First-principles data

When a Si atom (in C3H9Si; bonded to 3 C, and to O of the surface) of reacted SiMe3F (split into C3H9Si (on O) and F (on Zr)) on clean monoclinic ZrO2(-111) slab (coverage 0.75 × 10¹⁴ cm⁻²) is calculated with r²SCAN on r²SCAN+rVV10 geometries (remark: other products may be lower), the Bader charge of Si (ground state) is 2.90 e, the Bader charge of Si (with the core hole, counting its charge) is 2.25 e and the adsorbate's gain of Bader electrons with the core hole (which overstates the charge transfer) is 0.26.
When a Si atom (in Cl4Si2; bonded to Cl and Si, and to N of the surface) of the adsorbed product of the step N-Si(SiCl3)Cl2* + H → N-Si(SiCl3)Cl* + HCl (earlier: Si2Cl6 binds at N-H and loses Cl as HCl; SiCl3 = trichlorosilyl) on (0001) surface of β-Si3N4 with NH2 and NH coverages of 6.0 and 6.0 nm⁻² (coverage 0.67 × 10¹⁴ cm⁻²) is calculated with r²SCAN on r²SCAN+rVV10 geometries (remark: the product may have lower forms), the Bader charge of Si (ground state) is 1.71 e and the local spin moment of Si (ground state) is 0.23 μB.
We ran r²SCAN on r²SCAN+rVV10 geometries on a Si atom (in Cl2HSi; bonded to H and 2 Cl, and to O of the surface) of reacted SiHCl3 (split into Cl2HSi (on La and O) and Cl (on La)) on bare (0001)-oriented slab of hexagonal La2O3 (coverage 0.83 × 10¹⁴ cm⁻²) (remark: other products may be lower; a little less sure, as it converged slowly) and found that its Bader charge of Si (with the core hole, counting its charge) is 2.47 e and its adsorbate's gain of Bader electrons with the core hole (which overstates the charge transfer) is 0.31.
We ran DFT-r2SCAN on silicon diffusing by the vacancy mechanism in hexagonal tantalum nitride (P-62m) (substitutional on the Ta site, paired with V_Ta) and found that its Bader charge of Si (at the transition state) is 1.73 e, its magnetic moment of Si (at the transition state) is 0 μB, its relaxation volume (at the transition state) is -7.9 Å³ and its shortest Si-N distance (at the transition state) is 1.91 Å.
We ran DFT-r2SCAN on silicon diffusing by the vacancy mechanism in cubic ScAl (Pm-3m) (substitutional on the Al site, paired with V_Al) and found that its Bader charge of Si (in the lowest state) is -2.08 e, its magnetic moment of Si (in the lowest state) is 0 μB, its relaxation volume (in the lowest state) is -7.5 Å³, its shortest Si-Sc distance (in the lowest state) is 2.81 Å and its shortest Si-Al distance (in the lowest state) is 3.43 Å.
When a surface Si atom (bonded to O and 2 C, and to C of the adsorbate; 1.1 Å below the adsorbate-free surface's top heavy atom) beside reacted 3-hexyne (turned into C7H13 (with CH3 from the slab, on Si)) on amorphous SiO2 with 2.1 OSiMe3 and 2.1 OH per nm² (coverage 0.69 per nm²) is calculated with r²SCAN on r²SCAN+rVV10 geometries (remark: one small patch, and a learned potential made the glass; the surface is metastable, as it has a lower form; other products may be lower), the Bader charge of Si (ground state) is 2.90 e and the Bader charge of Si (with the core hole, counting its charge) is 2.17 e.
We ran r²SCAN on r²SCAN+rVV10 geometries on a Si atom (in a molecule with no bond to the surface; bonded to N and 3 C) of intact adsorbed SiMe3(NEt2) on Ru(0001) fully covered with fcc-site H (coverage 0.99 × 10¹⁴ cm⁻²) (remark: at best metastable, as a reacted form is lower; the hole is probably overscreened in this small cell) and found that its Bader charge of Si (with the core hole, counting its charge) is 2.20 e and its adsorbate's gain of Bader electrons with the core hole (which overstates the charge transfer) is 0.23.
When an oxygen dopant on a carbon site adjacent to a titanium dopant on a silicon site (O(C)–Ti(Si)) in 4H-silicon carbide (polytype 4H, defect charge 0, positions: C (4-fold Si coordination, 1.88-1.90 Å) and Si (4-fold C coordination, 1.88-1.89 Å)) is calculated with DFT-r2SCAN (remark: the ground state's spin is unsure), the Bader charge of Si (mean over 2 atoms 2.3 Å from the defect's centre) is 2.84 e, the Bader charge of C (one atom 2.4 Å from the defect's centre) is -2.55 e, the Bader charge of Si (one atom 2.4 Å from the defect's centre) is 1.85 e, the Bader charge of C (mean over 2 atoms 2.7 Å from the defect's centre) is -2.50 e, the Bader charge of C (mean over 4 atoms 3.1 Å from the defect's centre) is -2.73 e and the Bader charge of C (one atom 3.3 Å from the defect's centre) is -2.76 e.
We ran DFT-r2SCAN on silicon diffusing by the vacancy mechanism in tetragonal niobium trialuminide (I4/mmm) (substitutional on the Al site, paired with V_Al) and found that its Bader charge of Si (in the lowest state) is -1.51 e, its magnetic moment of Si (in the lowest state) is 0 μB, its relaxation volume (in the lowest state) is -6.5 Å³, its shortest Si-Al distance (in the lowest state) is 2.65 Å and its shortest Si-Nb distance (in the lowest state) is 2.80 Å.
When a surface Si atom (bonded to 3 Si, and to S of the adsorbate; level with the adsorbate-free surface's top heavy atom) beside reacted atomic S (turned into SH (with H from the slab, on Si)) on H/Si(111) (1 ML, one H on each top Si) (coverage 0.87 × 10¹⁴ cm⁻²) is calculated with r²SCAN on r²SCAN+rVV10 geometries (remark: other products may be lower), the Bader charge of Si (ground state) is 0.50 e and the Bader charge of Si (with the core hole, counting its charge) is -0.84 e.
When a surface Si atom (bonded to H, Si and 2 Ge; 0.5 Å below the adsorbate-free surface's top heavy atom) beside reacted AsH3 (split into AsH2 (on Si) and H (on Si)) on bare Si0.5Ge0.5(100) slab with surface dimers buckled in a p(2 × 2) pattern (coverage 0.82 × 10¹⁴ cm⁻²) is calculated with r²SCAN on r²SCAN+rVV10 geometries (remark: one random arrangement of the alloy; other products may be lower), the Bader charge of Si (ground state) is 0.76 e and the Bader charge of Si (with the core hole, counting its charge) is -0.29 e.
When a Si atom (in C4H12N2Si; bonded to 2 N, and to O and Ir of the surface) of reacted SiH2(NMe2)2 (split into C4H12N2Si (on Ir and O), H (on O) and H (on Ir)) on p(2×2)-O/Ir(111) (0.25 ML, fcc hollow) (coverage 0.98 × 10¹⁴ cm⁻²) is calculated with r²SCAN on r²SCAN+rVV10 geometries (remark: other products may be lower), the Bader charge of Si (ground state) is 2.74 e, the Bader charge of Si (with the core hole, counting its charge) is 2.14 e and the adsorbate's gain of Bader electrons with the core hole (which overstates the charge transfer) is 1.33.